Calculated properties

[LDA] Si2GeN4 (P2_1/m), (010)-oriented surface, 4.4 Å film: ionization potential = 6.14 eV
[PBE+D4] calcium nitride bromide (Ca2NBr) (R-3m), (11-20)-oriented surface, 3.7 Å film: ionization potential = 2.91 eV
[revPBE] rutile germanium oxide (P4_2/mnm), (100)-oriented surface, 6.7 Å film: ionization potential = 8.32 eV
[HSE06@PBE] MgGeSi2O6 (R3), sheet, 2 layers (remark: doubtful): ionization potential = 4.14 eV
[GGA-PBE] zinc-blende ZnSe (F-43m), (110) surface, 7.9 Å film: ionization potential = 5.58 eV [expt.: ionisation energy = 6.82 eV ((110) face, photothreshold)]
[HSE06@PBE] AlGaN2 (P3m1), (11-20)-oriented surface, 9.5 Å film: ionization potential = 6.71 eV
[r2SCAN+rVV10] ZnMg4O5 (C2/m), (100)-oriented surface, 8.6 Å film: ionization potential = 4.47 eV
[GGA-PBEsol] PbSb2O6-type calcium metaantimonate, (11-20)-oriented surface, 10.5 Å film: ionization potential = 7.20 eV
[HSE06] In3PAsSb (Cm), (010) surface, 8.9 Å film: ionization potential = 5.26 eV
[HSE06@PBE] Ga2SeS, neutral S-on-Se antisite defect (SSe) in a sheet, 36-atom cell (remark: doubtful): ionization potential = 6.27 eV
[LDA] In2Sc3N5 (C2/m), (100)-oriented surface, 18.6 Å film: ionization potential = 3.90 eV
[r²SCAN] ZnCdS2, (11-20)-oriented film, about 8 Å thick (on the ordered crystal's own axes): ionization potential = 6.38 eV